{"compound": "ordered Mg0.5Zn0.5O", "space_group": "R3m, #160", "system": "aluminum-on-magnesium substitution, doped with 25% aluminum", "method": "GGA-PBEsol", "a [angstrom]": 3.231, "lattice constant c [angstrom]": 15.71, "⟨dNN⟩ (dopant site, 4-fold coordination) [angstrom]": 1.816, "volume change per atom [%]": 0.033}